The reaction Hf(NMe2)4 → HfC8H24N4(H)* (in which the surface's O-H bond parts, with what it took from the surface in brackets; Hf(NMe2)4 = tetrakis(dimethylamido)hafnium) at a full inhibitor layer of butyl(dimethylamino)dimethylsilane (bound by SiMe2(nBu)(NMe2) + H* → SiC6H15* + C2H7N; 2.5 per nm²), less one molecule per cell, on amorphous HfO2 with 6.7 OH per nm² (1.19 nm² cell, gas at 10 Pa) was studied in transition-state theory on HSE06-D3(BJ)//r2SCAN+rVV10 (remark: not checked against measurements; one patch of a glass that a learned potential made; the product can fall back, so it assumes a further step that takes 1 s; with estimated vibrations), where its log10 of the net rate per site in s⁻¹, ignoring competing reactions (150 °C) equals -4.3, its log10 of the net rate per site in s⁻¹, ignoring competing reactions (250 °C) equals -7.4 and its log10 of the net rate per site in s⁻¹, ignoring competing reactions (350 °C) equals -9.6.